{"formula": "Sc6 Te2 Zn1(10-10) slab", "sg": "P-62m", "case": "film thickness 13.3 Å", "xc": "r2SCAN meta-GGA", "surface energy per unit area [J/m2]": 0.92}